First-principles data

monoclinic As3 I3 Te2 W4 in Pm, #6, constrained to the W<sub>4</sub>As<sub>3</sub>Te<sub>2</sub>Br<sub>3</sub> lattice by PBE+D3(BJ) → mean distance to the nearest neighbour 2.621 Å
orthorhombic Mg3 O4 Zn1 in Pmmm, #47, +1.12% shear, axes [001] and [100] by PBE → mean distance to the nearest neighbour 2.117 Å, shortest distance from Zn to its first shell of neighbours 2.134 Å, longest distance from Zn to its first shell of neighbours 2.182 Å